Within DFT (r2SCAN), NbFeRuZn [I-4m2, no. 119] is found to have a magnitude of e²qQ/h at the Zn site of 0.261 MHz and a maximum zinc nuclear quadrupole resonance (NQR) frequency of 0.078 MHz.

CoRhSb2 [Pmma] was studied in DFT (r2SCAN), where its average Bader volume of Co equals 13.0 Å3, its average Bader volume of Rh equals 17.5 Å3 and its average Bader volume of Sb equals 20.9 Å3.

Within DFT (r2SCAN), LiCa2HgF8 [P-1] is found to have a volume per atom of 13.3 Å^3/atom.

Within DFT (r2SCAN), Ag2Nb3TeS6 [Amm2] is found to have an energy width ΔE of the hyperbolic window of 0.06 eV and an avg. Im ε_inter for λ from 800 to 2500 nm of 1.5.

NaLiAs2S4 [P1] was studied in DFT (r2SCAN), where its density of states effective mass for electrons equals 1.4 m₀, its conduction band effective density of states N_c at 300 K equals 4.2e+19 per cm³, its energy offset of the second conduction band from the first equals 1.71 eV, its m_h* equals 1.2 m₀, its m_dh* equals 2.4 m₀ and its hole effective density of states (Nv) at 300 K equals 9.6e+19 per cm³.

Within DFT (r2SCAN), YAg2F6 [Immm, no. 71] is found to have an E_f of -2.65 eV atom⁻¹.

MnO2 [Pbcn, no. 60] was studied in r2SCAN+U, where its compression modulus equals 229 GPa. In experiments on MnO2 (phase not stated), the bulk modulus is 340 GPa (polycrystal, adiabatic, Birch-Murnaghan fit, initial density 4.31 g/cm3, shock-wave Hugoniot).

Within r2SCAN+rVV10, LiLuP2S6 [C2/c, no. 15] is found to have a m_h at 19° to [100] of 1.3 m₀, a hole effective mass at 19° from the normal to the ab plane of 3.6 m₀ and a m*_h,b of 6.7 m₀.